Computed values

Po5Te4I (C2/m) was studied in r²SCAN+rVV10, where its formation energy equals 0.0 eV/atom.

Within r2SCAN, Mg4CrS5 (C2/m) is found to have a formation energy of -1.5 eV/atom.

SrCeCu2O4 (C2/m, No. 12) was studied in r²SCAN+U, where its formation energy equals -2.4 eV/atom.

Within r²SCAN+U+rVV10, Na2Ni3O7 (P-1, No. 2) is found to have a formation energy of -1.1 eV/atom.

Within r²SCAN+U, Sr3CuO5 (P2/m, No. 10) is found to have a formation energy of -2.3 eV/atom.

CsInTe2 (I-4m2, No. 119) was studied in r2SCAN, where its formation energy equals -0.9 eV/atom.

VW6O12 (P1, No. 1) was studied in r2SCAN, where its formation energy equals -2.0 eV/atom.

BaAg2SiS4 (I-42m) was studied in r2SCAN, where its formation energy equals -1.1 eV/atom.